First-principles data

Calculations on a (10$\bar{1}$0) slab of Ga$_{2}$Mg$_{6}$Mn (#189) (thickness t = 20.8 Å) with MS1 (remark: not the ground state) yield a DOS within ~0.2 eV of E$_{F}$ of 0.520 states/eV per atom, a spin polarization around the Fermi energy of -25.51 % and a largest local magnetic moment (spin contribution) of 3.979 Bohr magnetons.

Calculations on the (11-20) surface of CaAuSb (P63mc) (9.3 Å film) with rVV10 yield a DOS within ~0.2 eV of E$_{F}$ of 0.069 states/eV per atom.

Calculations on a (001) slab of AsAuBi (#198) (thickness t = 9.8 Å) with r2SCAN yield a DOS within ~0.2 eV of E$_{F}$ of 0.307 states/eV per atom.

With LDA, we obtain for the (10-10) surface of CaLa2Te3 (P-3m1) (15.5 Å film) a DOS within ~0.2 eV of E$_{F}$ of 0.606 states/eV per atom.